First-principles data

the reaction Si2H6* → SiH3SiH2* + H* on Si-terminated NbSi2(10-12) precovered with 6.5 Br per nm² (1.53 nm² cell) was studied in r²SCAN+rVV10//rev-vdW-DF2 (remark: the same calculation in rev-vdW-DF2 missed its lab check on clean surfaces' barriers; the surface itself rearranges; the layer rearranges into a higher form than its reference, and a lower one may exist; an adsorbed state may be short-lived; the saddle has no imaginary mode on a rigid slab; DFT didn't follow the whole path), where its reverse activation barrier from the separately adsorbed products equals 1.18 eV.
Within optB88-vdW//rev-vdW-DF2, the cleavage of adsorbed SiH$_3$CH$_3$ to adsorbed SiH$_2$CH$_3$ plus adsorbed H on Ru/Si-terminated CsCl-type RuSi(110) precovered to 6.2 CO per nm² (periodic surface cell of 0.97 square nanometres) (remark: the same calculation in rev-vdW-DF2 missed its lab check on clean surfaces' barriers) is found to have a reverse activation barrier from the separately adsorbed products of 0.93 eV, an energy of the transition state relative to the gas-phase reactant of -0.27 eV and an energy of the transition state less that on the clean surface, both relative to the gas of 0.84 eV.
Within optB88-vdW//rev-vdW-DF2, the reaction Al(CH3)3* → Al(CH3)2* + CH3* on Al/Rh-terminated RhAl(110) precovered with 15.8 Rh per nm² (1.01 nm² cell) (remark: the same calculation in rev-vdW-DF2 missed its lab check on clean surfaces' barriers; an adsorbed state may be short-lived; only an estimate, as no saddle converged; further bonds break past the saddle) is found to have a reverse activation barrier from the separately adsorbed products of 0.06 eV.
Within RPBE//rev-vdW-DF2, *CH$_3$OH → *CH$_2$OH + *H on (CH$_3$)$_3$CN*-precovered Mo(110), 2.9 (CH$_3$)$_3$CN* nm⁻² (periodic surface cell of 1.75 square nanometres) is found to have a reverse activation barrier from the separately adsorbed products of 1.35 eV and an energy of the transition state relative to the gas-phase reactant of 1.45 eV.